{"compound": "α-quartz SiO₂", "space_group": "P3₂21", "system": "Si-site K", "method": "DD-RSH-CAM", "remark": "this charge state isn't settled", "distance from the K atom to its nearest neighbour, O (charge -1) [Å]": 2.38, "displacement of the K atom from the lattice site (charge -1) [Å]": 1.57, "distance from the K atom to its nearest neighbour, O (charge -2) [Å]": 2.33, "displacement of the K atom from the lattice site (charge -2) [Å]": 0.44, "distance from the K atom to its nearest neighbour, O (charge -3) [Å]": 2.35, "displacement of the K atom from the lattice site (charge -3) [Å]": 0.36}
{"compound": "ZnInGaO4", "space_group": "R3m", "system": "K on In's site", "method": "r2SCAN meta-GGA", "distance from the K atom to its nearest neighbour, O (charge -1) [Å]": 2.44, "displacement of the K atom from the lattice site (charge -1) [Å]": 0.21, "distance from the K atom to its nearest neighbour, O (charge -2) [Å]": 2.49, "displacement of the K atom from the lattice site (charge -2) [Å]": 0.05}
{"compound": "alpha-Al₂O₃", "system": "Al-site K", "method": "DD-RSH-CAM", "distance from the K atom to its nearest neighbour, O (charge 0) [Å]": 2.15, "displacement of the K atom from the lattice site (charge 0) [Å]": 0.53, "distance from the K atom to its nearest neighbour, O (charge -1) [Å]": 2.12, "displacement of the K atom from the lattice site (charge -1) [Å]": 0.52, "distance from the K atom to its nearest neighbour, O (charge -2) [Å]": 2.14, "displacement of the K atom from the lattice site (charge -2) [Å]": 0.47}
{"compound": "bixbyite In₂O₃", "system": "In-site K, substitutional site 8a, coordination number 6 with O ligands, mean bond length at the site 2.18 Å", "method": "r2SCAN meta-GGA", "remark": "this charge state isn't settled", "distance from the K atom to its nearest neighbour, O (charge +3) [Å]": 2.41, "displacement of the K atom from the lattice site (charge +3) [Å]": 1.09, "distance from the K atom to its nearest neighbour, O (charge +1) [Å]": 2.38, "displacement of the K atom from the lattice site (charge +1) [Å]": 0.93, "distance from the K atom to its nearest neighbour, O (charge 0) [Å]": 2.51, "displacement of the K atom from the lattice site (charge 0) [Å]": 0.02}
{"compound": "cubic Y₂O₃", "system": "Y-site K, substitutional site 8a, coordination number 6 with O ligands, mean bond length at the site 2.28 Å", "method": "DD-RSH-CAM", "distance from the K atom to its nearest neighbour, O (charge -2) [Å]": 2.59, "displacement of the K atom from the lattice site (charge -2) [Å]": 0.00}
{"compound": "anatase TiO₂", "system": "K at an interstitial site", "method": "HSE06 hybrid DFT", "distance from the K atom to its nearest neighbour, O (charge +1) [Å]": 2.28}
{"compound": "baddeleyite-type HfO₂", "system": "Hf-site K", "method": "DD-RSH-CAM", "distance from the K atom to its nearest neighbour, O (charge +1) [Å]": 2.32, "displacement of the K atom from the lattice site (charge +1) [Å]": 0.90, "distance from the K atom to its nearest neighbour, O (charge 0) [Å]": 2.29, "displacement of the K atom from the lattice site (charge 0) [Å]": 0.22, "distance from the K atom to its nearest neighbour, O (charge -1) [Å]": 2.31, "displacement of the K atom from the lattice site (charge -1) [Å]": 0.19}
{"compound": "tetragonal BaTiO3", "space_group": "P4mm", "system": "K on Ba's site", "method": "DD-RSH-CAM", "remark": "the perfect host is probably unstable at 0 K; this charge state isn't settled", "distance from the K atom to its nearest neighbour, O (charge +1) [Å]": 2.48, "displacement of the K atom from the lattice site (charge +1) [Å]": 0.17, "distance from the K atom to its nearest neighbour, O (charge -1) [Å]": 2.80, "displacement of the K atom from the lattice site (charge -1) [Å]": 0.03}
{"compound": "WO3", "space_group": "P21/c", "system": "interstitial K", "method": "HSE06 hybrid DFT", "distance from the K atom to its nearest neighbour, O (charge +1) [Å]": 2.46, "distance from the K atom to its nearest neighbour, O (charge 0) [Å]": 2.48}
{"compound": "ZrO₂", "space_group": "P4₂/nmc", "system": "K at an interstitial site", "method": "r2SCAN meta-GGA", "distance from the K atom to its nearest neighbour, O (charge 0) [Å]": 2.33}
{"compound": "Aurivillius-phase SrBi2Ta2O9", "space_group": "Cmc21", "system": "K on Bi's site", "method": "r2SCAN meta-GGA", "remark": "this charge state isn't settled", "distance from the K atom to its nearest neighbour, O (charge +3) [Å]": 2.58, "displacement of the K atom from the lattice site (charge +3) [Å]": 0.97, "distance from the K atom to its nearest neighbour, O (charge +2) [Å]": 2.68, "displacement of the K atom from the lattice site (charge +2) [Å]": 0.99, "distance from the K atom to its nearest neighbour, O (charge +1) [Å]": 2.61, "displacement of the K atom from the lattice site (charge +1) [Å]": 0.82}
{"compound": "cuprite Cu₂O", "system": "Cu-site K", "method": "DD-RSH-CAM", "distance from the K atom to its nearest neighbour, O (charge 0) [Å]": 2.37, "displacement of the K atom from the lattice site (charge 0) [Å]": 0.06}
{"compound": "HfSiO4", "space_group": "I41/amd", "system": "interstitial K", "method": "DD-RSH-CAM", "remark": "this charge state isn't settled", "distance from the K atom to its nearest neighbour, O (charge -1) [Å]": 2.17}
{"compound": "ZrSiO₄", "space_group": "I4₁/amd", "system": "Zr-site K", "method": "r2SCAN meta-GGA", "remark": "this charge state isn't settled", "distance from the K atom to its nearest neighbour, O (charge -1) [Å]": 2.28, "displacement of the K atom from the lattice site (charge -1) [Å]": 0.19, "distance from the K atom to its nearest neighbour, O (charge -2) [Å]": 2.32, "displacement of the K atom from the lattice site (charge -2) [Å]": 0.02, "distance from the K atom to its nearest neighbour, O (charge -3) [Å]": 2.33, "displacement of the K atom from the lattice site (charge -3) [Å]": 0.00}
{"compound": "B-Ta2O5", "space_group": "C2/c", "system": "interstitial K", "method": "r2SCAN meta-GGA", "distance from the K atom to its nearest neighbour, O (charge +1) [Å]": 2.22, "distance from the K atom to its nearest neighbour, O (charge 0) [Å]": 2.23}